First-principles data

DD-PBE0 on HSE06 geometries predicts that the P(Si)-O(i) associate in low quartz (SiO2) (charge 0, spin 1/2, about C2 symmetry, nucleus: Si with 4 O at 1.61 Å, 3.39 Å from the atom with the most spin) has an integrated spin magnetization in the atom's Voronoi volume of 0.000 electrons.